DFT results

1. hexagonal Ba3LaO12Ti4 [P63/mmc]: r2SCAN+DMFT at 600 K with no U on the anions optical spectral weight ratio SW_DMFT/SW_band (0.5 eV cutoff) 87 %, light transmittance τv (metal film, thickness 10 nm, DMFT) 93 %, flat-surface solar absorptivity calculated by DMFT 84 %, optical absorption coefficient α at λ = 5000 nm (DMFT) 16.1 per μm, DMFT-calculated reflectivity R at λ = 5000 nm 78 %, theoretical paramagnetic-state gap in the dynamical mean-field theory calculation of optical properties 0.0 eV
2. monoclinic AsGe2Mg4Ni6O16 [Cm]: r2SCAN+DMFT at 600 K with no U on the anions (remark: as a metal, which may be false) optical spectral weight ratio SW_DMFT/SW_band (0.5 eV cutoff) 9 %, light transmittance τv (metal film, thickness 10 nm, DMFT) 90 %, flat-surface solar absorptivity calculated by DMFT 89 %, optical absorption coefficient α at λ = 5000 nm (DMFT) 9.1 per μm, DMFT-calculated reflectivity R at λ = 5000 nm 55 %, theoretical paramagnetic-state gap in the dynamical mean-field theory calculation of optical properties 0.0 eV
3. TiNb3N4 [Pm-3m]: r2SCAN+DMFT at 600 K with no U on the anions optical spectral weight ratio SW_DMFT/SW_band (0.5 eV cutoff) 91 %, daylight transmittance at a film thickness of 10 nm from dynamical mean-field theory 44 %, solar absorptance αs of the smooth metallic surface (DMFT) 13 %, optical absorption coefficient α at λ = 633 nm (DMFT) 87.5 per μm, DMFT-calculated reflectivity R at λ = 633 nm 88 %, theoretical paramagnetic-state gap in the dynamical mean-field theory calculation of optical properties 0.0 eV
4. monoclinic Nb3O8V3 [Cm]: r2SCAN+DMFT at 600 K with no U on the anions (remark: as a metal, which may be false) optical spectral weight ratio SW_DMFT/SW_band (0.5 eV cutoff) 21 %, light transmittance τv (metal film, thickness 10 nm, DMFT) 54 %, solar absorptance αs of the smooth metallic surface (DMFT) 72 %, optical absorption coefficient α at λ = 633 nm (DMFT) 19.6 per μm, DMFT-calculated reflectivity R at λ = 633 nm 28 %, theoretical paramagnetic bandgap Eg in the dynamical mean-field theory optics calculation 0.0 eV
5. Mg7Ti9N16 [P2/m]: r2SCAN+DMFT at 600 K with no U on the anions optical spectral weight ratio SW_DMFT/SW_band (0.5 eV cutoff) 90 %, light transmittance τv (metal film, thickness 10 nm, DMFT) 66 %, flat-surface solar absorptivity calculated by DMFT 71 %, optical absorption coefficient α at λ = 5000 nm (DMFT) 27.4 per μm, DMFT-calculated reflectivity R at λ = 5000 nm 92 %, theoretical paramagnetic-state gap in the dynamical mean-field theory calculation of optical properties 0.0 eV